Calculated properties

[r2SCAN meta-GGA] Mn2Co2Ni2SnGe(1 1 1) slab (space group No. 115): surface energy = 1.78 J/m²
[r²SCAN+rVV10] TiVGa6(0 0 1) slab (space group No. 123): surface energy = 1.72 J/m²
[r²SCAN+rVV10] NaTeO3F(0 1 1) slab (space group No. 14): surface energy = 0.38 J/m²
[DFT (PBEsol)] Ba3SrGe2(0 0 1) slab (space group No. 11): surface energy = 0.50 J/m²
[r²SCAN+rVV10] In3AsSe3(0 1 0) slab (space group No. 8): surface energy = 0.55 J/m²
[r2SCAN meta-GGA] NaCa12Sn4SbTe18(0 1 0) slab (space group No. 8): surface energy = 0.27 J/m²
[r²SCAN+rVV10] CuHgZnAlTe4(2 3 0) slab (space group No. 7): surface energy = 0.42 J/m²
[r2SCAN meta-GGA] BaCu8In7O15F(1 0 0) slab (space group No. 8) (remark: may be polar): surface energy = 0.71 J/m²
[r2SCAN meta-GGA] Ni3MnO6 (space group R3), (01-12) surface (remark: may be polar): surface energy = 1.39 J/m²
[r²SCAN+rVV10] NbTe2I2 (space group C2/m), (22-1) surface (remark: perhaps lowered by a distortion): surface energy = 0.21 J/m²
[r²SCAN+rVV10] Al7As5Se3 (space group Pmc21), (100) surface: surface energy = 0.70 J/m²
[r2SCAN meta-GGA] Ca7GeTe8F48 (space group Imm2), (112) surface: surface energy = 0.15 J/m²
[r²SCAN+rVV10] Hf2Bi(0 0 1) slab (space group No. 139): surface energy = 0.90 J/m²
[r2SCAN meta-GGA] Cd2Zn4(NH2)3F9(1 1 0) slab (space group No. 36): surface energy = 0.36 J/m²
[r2SCAN meta-GGA] MnSc2Mo2O12(0 1 0) slab (space group No. 60) (remark: perhaps lowered by a distortion): surface energy = 0.44 J/m²
[r2SCAN meta-GGA] BaIr4Sb12(3 1 0) slab (space group No. 204): surface energy = 0.74 J/m²